Computed values

[r²SCAN with hybrid band edges] amorphous Sc0.7Si0.3O1.65/GaN (remark: a learned potential made the glass): valence band lineup (GaN measured from Sc0.7Si0.3O1.65) = 0.923 eV
[r²SCAN] HfC/β-Ga2O3 (-201): interfacial energy = -2.62 J m-2
[r²SCAN+rVV10 with HSE06 band edges] AlInP2 (100) [zincblende (110)]/InGaP2 (100) [zincblende (110)] (remark: not checked against measurements): valence band lineup (AlInP2 measured from InGaP2) = -0.29 eV, conduction band lineup (AlInP2 measured from InGaP2) = 0.12 eV
[HSE06 + spin-orbit coupling] ZnS0.5625Te0.4375/ZnSe heterojunction grown on ZnSe(110): conduction band lineup (ZnSe measured from ZnS0.5625Te0.4375) = -0.310 eV, valence band lineup (ZnS0.5625Te0.4375 measured from ZnSe) = 0.430 eV, calculated band gap Eg of ZnS0.5625Te0.4375 = 2.204 eV, calculated band gap Eg of ZnSe = 2.323 eV
[HSE06 + spin-orbit coupling] InP/In0.6875Al0.3125As0.625P0.375 heterojunction grown on InP(110): conduction band lineup (In0.6875Al0.3125As0.625P0.375 measured from InP) = 0.123 eV, valence band lineup (InP measured from In0.6875Al0.3125As0.625P0.375) = -0.157 eV, calculated band gap Eg of InP = 1.384 eV, calculated band gap Eg of In0.6875Al0.3125As0.625P0.375 = 1.349 eV
[r²SCAN+rVV10] Ta2Se (001)/PdCoO2 (0001) stack: W_sep = 2.45 J m-2, shortest film–substrate distance = 2.32 Å, contact potential difference = -0.74 eV
[r²SCAN+rVV10 with dielectric-dependent hybrid r²SCAN band edges] GaP (110)/CuAlS2 (110), coincidence cell 3 (remark: this method missed its lab check): valence band lineup (GaP measured from CuAlS2) = 0.66 eV, conduction band lineup (GaP measured from CuAlS2) = -0.47 eV
[r²SCAN with HSE06 band edges] Ni2Ge on BeTe(001) (remark: this method failed a lab check: a barrier's change between two contacts on one III–V crystal; this method failed a lab check: a barrier's change between two nitrides or other such compounds on Si or Ge): n-SBH = 2.06 eV, p-SBH = 0.35 eV
[r²SCAN+rVV10] film of Ce (001) on TiN (110): W_sep = 3.40 J m-2, work of adhesion (lesser of the work of separation and twice the metal surface energy) = 2.92 J m-2, contact angle θ = 0 °, equilibrium interfacial distance d0 = 2.11 Å
[r²SCAN with HSE06 band edges] Er/β-Ga2O3 (010) (remark: this method failed its lab check; 4f levels left out): n-SBH = 0.03 eV, p-SBH = 4.16 eV
[r²SCAN+rVV10] Im-3m Nb(110) on P213 RhSi(110): W_sep = 4.08 J m-2, shortest film–substrate distance = 2.46 Å, contact potential difference = -0.45 eV
[r²SCAN with hybrid band edges] amorphous DyLaO3/GaN (remark: a learned potential made the glass; this method failed a lab check: barrier for electrons; 4f levels left out): conduction band lineup (DyLaO3 measured from GaN) = 1.639 eV
[r²SCAN] Sn in place of Si at the interface of NiSi(001) on Si(001), 1.12×10¹⁴ per cm² (remark: the contact is strongly strained; an idealized interface; this method failed its lab check): dopant segregation energy (interface minus Si bulk) = -0.68 eV, interface segregation energy with respect to a bulk-like site in NiSi = -1.19 eV, partition energy in NiSi relative to Si = 0.51 eV
[r²SCAN with HSE06 band edges] NiSi on Si(110), with segregated Mg (remark: this method failed its lab check): n-SBH = 0.49 eV, p-SBH = 0.63 eV
[r²SCAN+rVV10] hexagonal BN (0001)/BaHCl (001) stack: W_sep = 0.26 J m-2, shortest film–substrate distance = 3.19 Å, interfacial dipole = -0.54 eV
[r²SCAN+rVV10] LaPd3 (100)/cubic La (100) stack: W_sep = 3.41 J m-2, shortest film–substrate distance = 2.70 Å, contact potential difference = 1.90 eV